Within PBEsol ΔSCF on r2SCAN+rVV10 geometries, a C atom (in C6H18N3Ti; bonded to 3 H and N; 2.9 Å above the adsorbate-free surface's top heavy atom) of reacted TiCp(NMe2)3 (split into C6H18N3Ti (on Si and Ti) and C5H5 (on Ti)) on pristine (001) facet of C54-type TiSi₂ (adsorption density 0.64 nm⁻²) (remark: not checked against measurements; the thin slab distorts; the surface is metastable, as it has a lower form; other products may be lower) is found to have a core-level C 1s binding-energy shift (relative to C bonded to 3 H and N in gaseous TiCp(NMe2)3, after adding the adsorbate-free surface's work function) of -0.91 eV.